formula  system  method  d_min(O–Rh), adsorbate O to surface Rh [angstrom]
O(ads) on Rh(111) precovered with acac (C5H7O2) at 1.9 ligands/nm²  1.57 nm² cell, acac: acetylacetonate  rev-vdW-DF2  1.98